At the DFT (r2SCAN) level, Zr₂TiIr₂In₃(010) surface in Amm2 (12.9 Å thick film) shows an E_surf of 1.8 J m-2.
According to DFT (PBEsol), Al₂PAs(11-20) surface in R-3m (5.4 Å thick film) has an E_surf of 1.0 J m-2.
According to HISS, Ba₃Pd₂Cu₂(010) surface in C2/m (6.6 Å thick film) (remark: doubtful: it includes the strain energy of another functional's geometry) has an E_surf of 0.7 J m-2.
At the DFT-LDA level, CuIn₂Se₃Cl(010) surface in Cm (4.1 Å thick film) (remark: doubtful: it includes the strain energy of another functional's geometry) shows an E_surf of 0.4 J m-2.
At the PET-OMat-S (machine-learned potential) level, Ta₅Mo(100) surface in C2/m (9.8 Å thick film) shows an E_surf of 2.6 J m-2.
At the PET-MAD-S 1.6+D3(BJ) (machine-learned potential) level, the (11-20) surface of Cs3RbK2Sb2 in P3m1 (15.4 Å film) shows an E_surf of 0.3 J m-2.
At the MACE-MPA-0 (machine-learned potential) level, MgMn₂Rh₃(110) surface in P4/mmm (8.5 Å thick film) shows an E_surf of 1.7 J m-2.
According to r2SCAN+rVV10, Rb₂PdCl₃I(110) surface in Amm2 (6.2 Å thick film) has an E_surf of 0.3 J m-2.
At the HISS level, SrCu₄Ga₄(100) surface in I4/m (8.3 Å thick film) (remark: doubtful: it includes the strain energy of another functional's geometry) shows an E_surf of 1.0 J m-2.
At the DFT (r2SCAN) level, Cd₅ZnSe₆(10-10) surface in P31m (6.4 Å thick film) shows an E_surf of 0.4 J m-2.
According to DFT (r2SCAN), WMoGe₂(11-20) surface in P-6m2 (9.5 Å thick film) has an E_surf of 2.1 J m-2.
According to vdW-DF3-opt1, the (11-20) surface of Zr2PbC in P63/mmc (8.4 Å film) (remark: doubtful: it includes the strain energy of another functional's geometry) has an E_surf of 2.0 J m-2.
According to PET-OMAD-S (machine-learned potential), Ta₂Pt(001) surface in I4/mmm (12.7 Å thick film) has an E_surf of 3.4 J m-2.
At the BEEF-vdW level, ScRu₄Sn₆(100) surface in I-42m (10.2 Å thick film) (remark: doubtful: it includes the strain energy of another functional's geometry) shows an E_surf of 1.4 J m-2.
According to rev-vdW-DF2, CoNi(100) surface in Pnma (8.5 Å thick film) (remark: doubtful: it includes the strain energy of another functional's geometry) has an E_surf of 2.5 J m-2.
According to DFT (PBEsol), RbBeCl₃(010) surface in Cmc2₁ (13.7 Å thick film) has an E_surf of 0.1 J m-2.
At the TM level, TiPtAu(001) surface in P4/nmm (8.5 Å thick film) (remark: doubtful: it includes the strain energy of another functional's geometry) shows an E_surf of 2.1 J m-2.
According to DFT-LDA, AuCoS₂(010) surface in P2/c (16.6 Å thick film) (remark: doubtful: it includes the strain energy of another functional's geometry) has an E_surf of 1.0 J m-2.
According to DFT (r2SCAN), La₄Ir₂Rh(110) surface in C2/m (12.2 Å thick film) has an E_surf of 1.0 J m-2.
According to DFT (r2SCAN), VRhSb(110) surface in F-43m (4.2 Å thick film) (remark: doubtful) has an E_surf of 1.3 J m-2.
According to hybrid DFT (HSE06), BaCaZn(010) surface in C2/m (8.9 Å thick film) (remark: doubtful: it includes the strain energy of another functional's geometry) has an E_surf of 0.4 J m-2.
According to DFT (r2SCAN), the (110) surface of RhNiCu4 in P4/mmm (7.3 Å film) has an E_surf of 2.0 J m-2.
According to DFT (r2SCAN), the (110) surface of lithium aluminum selenide (LiAlSe₂) in I-42d (10.3 Å thick film) has an E_surf of 0.5 J m-2.
According to r2SCAN+SOC, CrPd₄(001) surface in I4/m (3.9 Å thick film) (remark: not the ground state) has an E_surf of 1.7 J m-2.